{"formula": "MgZr₂C", "sg": "R3m", "xc": "r2SCAN", "Bader volume averaged over Mg sites [Å³]": 18.5, "Bader volume averaged over Zr sites [Å³]": 19.3, "Bader volume averaged over C sites [Å³]": 16.0}